{"compound": "HfSi7", "space_group": "Fm-3m", "method": "PET-OMat-S (machine-learned potential)", "atomic volume [A^3/atom]": 15.2}